Computed values

Compound & Space group & System & Theory & Result \\
\hline
(11-20)-oriented ordered InP$_{0.5}$Sb$_{0.5}$ surface & #160 & thickness t = 8.8 Å & PBEsol & mean nearest-neighbor separation 2.603 Å; separation of the film's two opposite outermost atomic planes 7.689 Å; shortest interatomic distance 2.525 Å \\
zinc selenide (ZnSe) & - & (10-10)-oriented film, thickness ≈ 10 Å, Te substituted for the outermost Se & PBEsol & mean nearest-neighbor separation 2.440 Å; thickness excluding van der Waals radii 9.071 Å; distance from a substituted site to the nearest host atom in the film 2.496 Å \\
iridium nickel silicide (IrNiSi$_{2}$) & #26 & (010) surface plane, thickness t = 12.0 Å & PBE & mean nearest-neighbor separation 2.329 Å; separation of the film's two opposite outermost atomic planes 10.81 Å; shortest interatomic distance 2.313 Å \\
TaSeS & R3m & sheet, 3 layers & PBE+D3(BJ) & mean nearest-neighbor separation 2.511 Å; thickness excluding van der Waals radii 15.30 Å; mean spacing of neighbouring layers 6.035 Å \\
(010)-oriented InGaAlBSb$_{4}$ surface & #8 & thickness t = 6.4 Å & PBE & mean nearest-neighbor separation 2.501 Å; separation of the film's two opposite outermost atomic planes 5.094 Å; shortest interatomic distance 2.249 Å \\
(11-20)-oriented ScTiCN surface & #160 & thickness t = 6.2 Å & PBE & mean nearest-neighbor separation 2.007 Å; separation of the film's two opposite outermost atomic planes 4.708 Å; shortest interatomic distance 1.960 Å \\
intermetallic LuBi & - & (001)-oriented film, thickness ≈ 12 Å, Sb substituted for the outermost Bi & PBE & mean nearest-neighbor separation 3.050 Å; thickness excluding van der Waals radii 9.552 Å; distance from a substituted site to the nearest host atom in the film 3.077 Å \\
(100)-oriented intermetallic Fe$_{3}$CoNi$_{3}$ surface & #44 & thickness t = 4.9 Å & PBEsol & mean nearest-neighbor separation 2.381 Å; separation of the film's two opposite outermost atomic planes 3.660 Å; shortest interatomic distance 2.331 Å \\
barium strontium titanium oxide (BaSrTiO$_{4}$) & #107 & (100) surface plane, thickness t = 9.8 Å & PBEsol & mean nearest-neighbor separation 2.125 Å; separation of the film's two opposite outermost atomic planes 7.939 Å; shortest interatomic distance 1.854 Å \\
gallium arsenide (GaAs) & - & (10-10)-oriented film, thickness ≈ 10 Å, Sb substituted for the outermost As & LDA & mean nearest-neighbor separation 2.443 Å; thickness excluding van der Waals radii 9.012 Å; distance from a substituted site to the nearest host atom in the film 2.530 Å \\
SiTe2 & I-42d & (110) surface, 11.1 Å film & PBEsol & mean nearest-neighbor separation 2.463 Å; separation of the film's two opposite outermost atomic planes 10.11 Å; shortest interatomic distance 2.320 Å \\
tantalum carbide (TaC) & #216 & (110) surface plane, thickness t = 5.1 Å & PBEsol & mean nearest-neighbor separation 2.030 Å; separation of the film's two opposite outermost atomic planes 3.583 Å; shortest interatomic distance 2.011 Å \\
(11-20)-oriented Ga$_{2}$AlP$_{2}$Sb surface & #156 & thickness t = 8.1 Å & PBE & mean nearest-neighbor separation 2.411 Å; separation of the film's two opposite outermost atomic planes 7.322 Å; shortest interatomic distance 2.335 Å \\
(010)-oriented chalcostibite CuSbS$_{2}$ surface & - & thickness t = 3.8 Å & PBE & mean nearest-neighbor separation 2.276 Å; separation of the film's two opposite outermost atomic planes 2.214 Å; shortest interatomic distance 2.227 Å \\
(111)-oriented vacancy-ordered double perovskite Cs$_{2}$TeCl$_{6}$ surface & #225 & thickness t = 6.0 Å & PBEsol & mean nearest-neighbor separation 2.766 Å; separation of the film's two opposite outermost atomic planes 2.907 Å; shortest interatomic distance 2.549 Å \\
cesium potassium selenide (CsKSe) & #216 & (110) surface plane, thickness t = 5.7 Å & PBEsol & mean nearest-neighbor separation 3.256 Å; separation of the film's two opposite outermost atomic planes 3.628 Å; shortest interatomic distance 3.147 Å \\